2H-stacked MoTe2 (P63/mmc) in which niobium substitutes for 4.17% of the molybdenum atoms (impurity density 5.4×10²⁰ cm⁻³), ordered uncharged dopants in a bulk layered crystal, r2SCAN+rVV10-optimized lattice of the undoped material, spin-orbit effects ignored by HSE06 on r2SCAN+rVV10 geometries (remark: this method missed its lab check) -> optical (conductivity) effective mass of holes in the c direction (undoped host, RBA, same carrier density) 2.13 m_e, optical mass for E ⊥ c in the rigid-band model of the undoped crystal at matched hole density 0.909 m_e
silicon-doped InAlP2 (P-4m2) containing 6.8×10²⁰ cm⁻³ of substitutional Si_Al (6.25% of that sublattice), ordered alloy phase, periodic dopants in the neutral charge state, undoped r2SCAN lattice vectors, spin-orbit effects omitted by LAK on r2SCAN geometries (remark: the same calculation in HSE06 missed its lab check) -> electron optical mass parallel to c for the rigid-band host at equal carrier concentration 0.363 m_e, basal-plane (⊥ c) electron conductivity mass of the pristine host under equivalent rigid-band n-type doping 0.534 m_e
InGaZnO4 (R3m) containing 1.4×10²¹ cm⁻³ of As_Zn defects (11.1% of Zn sites), crystal with Ga and Zn in separate layers, ordered array of neutral dopants, lattice fixed at undoped r2SCAN, site symmetry 1, no SOC by r²SCAN (remark: the same calculation in HSE06 missed its lab check; another form is close in energy, and other methods may prefer it) -> electron optical mass parallel to c for the rigid-band host at equal carrier concentration 0.519 m_e, basal-plane (⊥ c) electron conductivity mass of the pristine host under equivalent rigid-band n-type doping 0.444 m_e
rutile-phase GeO2 (space group P42/mnm) with 2.08% of the Ge atoms replaced by W (7.5×10²⁰ cm⁻³), neutral dopants repeated periodically, r2SCAN lattice constants of the undoped host, site symmetry mmm (D2h), SOC neglected by r²SCAN (remark: the same calculation in HSE06 missed its lab check; another form is close in energy, and other methods may prefer it; dopant states pin the Fermi level, so the carrier count is an estimate) -> electron optical mass parallel to c for the rigid-band host at equal carrier concentration 0.258 m_e, basal-plane (⊥ c) electron conductivity mass of the pristine host under equivalent rigid-band n-type doping 0.325 m_e
InGaZnO4 (R3m) with Ta on 6.25% of the Zn sites (7.7×10²⁰ cm⁻³), crystal with Ga and Zn in separate layers, periodic array of neutral dopants, at the undoped r2SCAN lattice, site symmetry m, no spin-orbit coupling by TASK on r2SCAN geometries (remark: the same calculation in HSE06 missed its lab check) -> electron optical mass parallel to c for the rigid-band host at equal carrier concentration 1.03 m_e, basal-plane (⊥ c) electron conductivity mass of the pristine host under equivalent rigid-band n-type doping 0.506 m_e
InN (P63mc) with Se on 6.25% of the N sites (2.0×10²¹ cm⁻³), periodic array of neutral dopants, at the undoped r2SCAN lattice, no spin-orbit coupling by HSE06 on r2SCAN geometries (remark: this method missed its lab check) -> electron optical mass parallel to c for the rigid-band host at equal carrier concentration 0.496 m_e, basal-plane (⊥ c) electron conductivity mass of the pristine host under equivalent rigid-band n-type doping 0.536 m_e
α-Ga2O3 (R-3c) with Ce on 6.25% of the Ga sites (2.6×10²¹ cm⁻³), periodic array of neutral dopants, at the undoped r2SCAN lattice, no spin-orbit coupling by TASK on r2SCAN geometries (remark: the same calculation in HSE06 missed its lab check; dopant states pin the Fermi level, so the carrier count is an estimate) -> electron optical mass parallel to c for the rigid-band host at equal carrier concentration 0.320 m_e, basal-plane (⊥ c) electron conductivity mass of the pristine host under equivalent rigid-band n-type doping 0.309 m_e
α-Ga2O3 (R-3c) containing 1.3×10²¹ cm⁻³ substitutional F on O sites (2.08% site fraction), neutral dopants in a periodic supercell, undoped r2SCAN lattice parameters, without SOC by LAK on r2SCAN geometries (remark: the same calculation in HSE06 missed its lab check) -> electron optical mass parallel to c for the rigid-band host at equal carrier concentration 0.455 m_e, basal-plane (⊥ c) electron conductivity mass of the pristine host under equivalent rigid-band n-type doping 0.430 m_e